DFT results

crystal, symmetry, case, theory, V/N [Å³ per atom]
ordered Mg0.5Zn0.5S0.5Se0.25Te0.25, Pm, -, vdW-DF3-opt1, 24.0
NbWTiC3, P3m1, -, PET-MAD-S 1.6 (machine-learned potential), 13.4
Fe2Al3, P-3m1, -, EAM (force field), 16.1
Nb11Os, Immm, -, MACE-MPA-0 (machine-learned potential), 17.7
Ag2ZnPbS4, I-4, -, SOGGA, 22.7
AgCuIn2S4, I-4, -, HSE06, 23.1
CsLi2TeI, I4mm, -, r²SCAN, 34.1
V2Ni, Fmmm, -1% biaxial strain in the (010) plane, r2SCAN-L, 12.2